Calculated properties

Compound, Space group, System, Theory, Result
sodium niobium oxide (NaNbO3), "R3c, #161", -, "r²SCAN with the gap of HSE06, with independent particles", "extinction coefficient k of the film at 532 nm 0.00; n (film, λ = 532 nm) 2.21"
Hf4TaN5, I4/m, (001) surface, r²SCAN, workfunction 2.31 eV
Ta6W3Re, P21/m, -, r²SCAN, theoretical density 17.94 g/cm3; energy relative to competing phases 23 meV per atom; cohesive energy (E_coh) 8.08 eV per atom; N(E_F) 0.74 per eV per atom
Au3Tm3Sb4, "I-43d, #220", -, HSE, volume per atom 23.5 Å³/atom